- Ir(111)-(2×2) with 0.25 ML of O in fcc sites, C atom (bonded to H and C, and to O of the surface) of intact adsorbed C2H2, at a coverage of 0.98/nm²: RPBE ΔSCF on r2SCAN+rVV10 geometries (remark: a bond of the surface opens) C 1s core-level binding energy relative to E_F (calibrated against one experimental peak) 284.99 eV
- α-cristobalite SiO2(101) with 4.9 single silanols per nm², band of the bend of OH bonded to Si (mixed with the Si-O stretch of OH bonded to Si; the lower in wavenumber of 2 such; 3 modes per cell) at the reacting site after the step O-H* + Hf(OMe)4 → O-Hf(OMe)3* + MeOH, 1.6 nm² cell: PBEsol (remark: such values missed their lab check in r2SCAN+rVV10; the product may have lower forms) mean harmonic wavenumber weighted by IR intensity 881 cm⁻¹
- the gas-phase dissociative ionization e⁻ + Hf(OMe)4(NMe3) → Hf(OMe)3(NMe3)⁺ + OCH3 + 2 e⁻: ωB97M-V//ωB97X-D3(BJ) (remark: not checked against measurements) thermochemical threshold at 0 K 9.00 eV
- the product complex of the gas-phase ligand exchange RhF6 + Zn(C2H5)2 → Rh(C2H5)F5 + Zn(C2H5)F, quartet: ωB97X-D3(BJ) net unpaired spin population on the atoms from the first reactant 2.13
- Al_In near the a-Al2O3/a-In3GaZn2O8 interface, interface 1, depth 2.3 Å into a-In3GaZn2O8, 5 oxygen neighbors: HISS (remark: one site in one model; a metastable level in HSE06; involves a charge at which the stack's own anions bond to each other; the same calculation in HSE06 missed its lab check) defect level (+2/+1) above E_V of a-In3GaZn2O8 1.73 eV
- perfect crystal of hcp Ru, tensile strain along the normal of (20-21), 0 K, laterally clamped with no shear, minimum cell that admits no slip: r2SCAN (remark: not checked against measurements) ideal tensile strength (maximum normal stress) 49.3 GPa
- *CHCHCHC → *CCHCHC + *H on Ni2Al3(10-11) (Al-terminated): r2SCAN+rVV10//rev-vdW-DF2 (remark: not checked against measurements) reaction energy with each species adsorbed separately 0.25 eV
- Rh(Me-amd)(CO)2 adsorbed on Rh(111) precovered with 23.5 B per nm², 1.57 nm² cell, Me-amd: N,N'-dimethylacetamidinate: rev-vdW-DF2 (remark: the surface itself rearranges; an adsorbed state may be short-lived; the layer has a lower arrangement that the search missed; the search may have missed a lower arrangement of the layer) net Bader charge of the adsorbate -2.69 e, adsorption-induced work function shift Δφ -0.61 eV
- Au(111) + 1.1 O/nm² (adsorbed on the bare surface), reaction O(g) → O(surface), A = 0.87 nm² per surface cell: rev-vdW-DF2//r2SCAN+rVV10 (remark: r2SCAN+rVV10 missed its lab check) average reaction energy from zero to this coverage -3.21 eV
- monoclinic O2Zr (P21/c), silicon substitutional on zirconium adjacent to a silicon substitutional on zirconium (SiZr–SiZr), charge -1, spin 1/2, about C1 symmetry, nucleus: O with 1 Si at 1.81 Å and 3 Zr at 2.19 to 2.29 Å, 2.21 Å from the atom with the most spin: DD-PBE0 on HSE06 geometries (remark: this charge is never the stable one) ¹⁷O Fermi contact term -4.00 MHz, electron–nuclear dipolar coupling constant T for ¹⁷O (A∥ = A_iso + 2T) -2.79 MHz, quadrupolar coupling constant χ of oxygen-17 -2.64 MHz, integrated spin magnetization in the atom's Voronoi volume 0.060 electrons
- the gas-phase dissociation GaMe(NHtBu) → GaMe + NHtBu: CCSD(T)//ωB97X-D3(BJ) (remark: not checked against measurements) ΔE_diss(0 K) 1.91 eV
- CSi (F-43m), tensile axis [100], superimposed isotropic tension held at 2 GPa, remaining stresses relaxed, with the hydrostatically expanded crystal as the stress and strain reference: PBEsol (remark: not checked against measurements) tensile σ_ideal (first true-stress peak) 89.1 GPa, nominal tensile strain at the stress maximum 32.5 %
- intermediate of the gas-phase ligand exchange PtH(CH3)(cod) + SiH4 → PtH2(cod) + SiH3CH3, singlet, whose only reacting bonds are the old Pt-C and the new Pt-H; cod: 1,5-cyclooctadiene: ωB97X-D3(BJ) ΔS(298 K, 1 bar) relative to separated reactants -148.2 J/(mol K), Pt–Si bond length (additional bond between the reactants) 2.30 Å, bond order (Mayer) of the additional Pt···Si bonding interaction between the reactants 0.91, Hirshfeld charge of the first reactant fragment 0.19 e
- wurtzite GaN (P63mc), boron substitutional on gallium adjacent to a calcium substitutional on gallium (BGa–CaGa), Q = 0, S = 1/2, point group ~Cs: r2SCAN on HSE06 geometries integrated spin density summed over all B sites 0.00 electrons, integrated spin density summed over all Ca sites 0.00 electrons, integrated spin density summed over all Ga sites -0.02 electrons, integrated spin density summed over all N sites 1.02 electrons
- monolayer WS2 capped with amorphous HfO2, S atom (bonded to 3 W at 2.36 to 2.37 Å; 3.2 Å from the defect's centre; 1.4 Å into the monolayer WS2 from the other interface) at an S vacancy (charge 0; 1.5 Å into the monolayer WS2 from the interface) in a stack: PBEsol ΔSCF on HSE06+D3(BJ) geometries (remark: atoms' shifts narrowly missed their lab check; one small model of the interface) E_B(S 2p, with defect) − E_B(S 2p, same atom without defect) -0.11 eV, S 2p chemical shift due to initial-state effects, relative to the same atom in the defect-free system -0.13 eV, final-state (screening) contribution to the S 2p binding energy shift relative to the same atom in the defect-free structure 0.02 eV
- wurtzite AlN (P63mc), manganese substitutional on aluminum (MnAl), charge -1, spin 5/2, about C3v symmetry, nucleus: Al with 4 N at 1.84 to 1.91 Å, 3.12 Å from the atom with the most spin, mean of 6 alike: r2SCAN on HSE06 geometries (remark: the isotropic part lacks core polarization) ²⁷Al Fermi contact coupling A_iso 3.15 MHz, axial part b of the aluminum-27 hyperfine interaction (A∥ = A_iso + 2b) 0.58 MHz